Within r2SCAN, ScYSe3 (space group Pnma) (T/K = 300) is found to have a κL of 1.7 W/m·K, a phonon thermal conductivity of the isotopically pure crystal of 1.7 W/m·K, a lattice contribution to the thermal conductivity with 100 nm grains of 1.4 W/m·K, a lattice thermal diffusivity αL of 1.0 mm²/s, a constant-volume heat capacity of 1.62 MJ/(m³ K) and an anharmonic phonon line width in % of frequency (heat-capacity-weighted average) of 2.2.
CuNaPO4 (space group P2_12_12_1) was studied in r2SCAN and HSE06, where its frequency of the most intense IR-active phonon equals 1032 cm^-1, its intensity of the strongest infrared line equals 911 km/mol, its total IR intensity equals 4092 km/mol and its highest polar LO phonon frequency equals 1146 cm^-1.
Hole transport in ZnBa2O3 (space group C2/c) was studied in r2SCAN+SOC, where its thermopower S with 1e+18 carriers/cm³ at 900 K equals 797 μV/K, its thermopower S with 1e+19 carriers/cm³ at 900 K equals 598 μV/K, its thermopower S with 1e+20 carriers/cm³ at 900 K equals 400 μV/K and its thermopower S with 1e+21 carriers/cm³ at 900 K equals 199 μV/K.
PaLaBa2O6 (space group P2_1/c) (T/K = 300) was studied in r2SCAN, where its κL ∥ a (within one 100 nm grain) equals 1.5 W/m·K, its b-axis κph within one 100 nm crystallite equals 1.4 W/m·K and its intragranular κ_lat along the c axis (grain size 100 nm) equals 1.5 W/m·K.
Within r2SCAN+SOC, hole transport in Ga7InO12 (space group P-1) is found to have a thermopower S with 1e+18 carriers/cm³ at 300 K of 746 μV/K, a thermopower S with 1e+19 carriers/cm³ at 300 K of 548 μV/K, a thermopower S with 1e+20 carriers/cm³ at 300 K of 350 μV/K and a thermopower S with 1e+21 carriers/cm³ at 300 K of 160 μV/K.
Within r2SCAN+U, CoGeRuO6 (space group P-31c) is found to have a first moment of the normalized cobalt partial phonon density of states of 191 cm^-1, a first moment of the normalized germanium partial phonon density of states of 245 cm^-1, a first moment of the normalized ruthenium partial phonon density of states of 261 cm^-1 and a first moment of the normalized oxygen partial phonon density of states of 464 cm^-1.
KLaPdO3 (space group C2/m) (at 300 K) was studied in r2SCAN, where its κL ∥ a (within one 100 nm grain) equals 3.0 W/m·K, its b-axis κph within one 100 nm crystallite equals 3.8 W/m·K and its intragranular κ_lat along the c axis (grain size 100 nm) equals 1.2 W/m·K.
Within r2SCAN, PdSmKO3 (space group C2/m) (remark: 4f levels left out) is found to have a calculated direct gap Eg^dir of 1.27 eV.
V2TaO6 (space group P1) was studied in r2SCAN+U and HSE06 (remark: signs depend on the cell's orientation), where its e31 coefficient equals -0.93 C m⁻², its e32 coefficient equals -0.24 C m⁻², its e33 coefficient equals -0.63 C m⁻², its e34 coefficient equals -0.37 C m⁻², its e35 coefficient equals -0.27 C m⁻² and its e36 coefficient equals 0.09 C m⁻².
As2Te2Se (space group R-3m) was studied in r2SCAN+SOC (remark: The undoped crystal's own electrons and holes change the coefficient by 10 μV/K or more up to 10¹⁸ per cm³ at 600 K and up to 10¹⁹ at 900 K, and the second set's often at heavier doping and lower temperature too. Those values, of which some even have their sign reversed, hang on the gap, and on giving electrons and holes the same relaxation time. r2SCAN usually makes a gap too narrow. HSE06 gives these bands a gap of 0.62 eV), where its thermopower of the undoped material at 300 K assuming DOS-proportional scattering equals -689 μV/K, its thermopower of the undoped material at 600 K assuming DOS-proportional scattering equals -331 μV/K and its thermopower of the undoped material at 900 K assuming DOS-proportional scattering equals -216 μV/K.
Within r2SCAN, GaPSeS3 (space group P1) (T/K = 600) is found to have a cubic-to-harmonic force ratio in percent at classical thermal displacements of 23, a percentage of the inverse lifetime of heat-carrying phonons due to four-phonon collisions of 22 and a percentage contribution of tunneling to thermal conductivity of 3.
BaCuSF (barium copper sulfide fluoride) (space group P4/nmm) was studied in r2SCAN, where its highest polar LO phonon frequency equals 374 cm^-1.